HCN adsorbed on Al/Co-terminated CoAl(110) was studied in r2SCAN+rVV10//rev-vdW-DF2 (remark: the same calculation in rev-vdW-DF2 missed its lab check on binding energies; the slab's lower magnetic state isn't used), where its harmonic free energy of adsorption at 10 Pa (200 °C) equals -1.41 eV, its harmonic free energy of adsorption at 10 Pa (300 °C) equals -1.15 eV and its harmonic free energy of adsorption at 10 Pa (400 °C) equals -0.89 eV.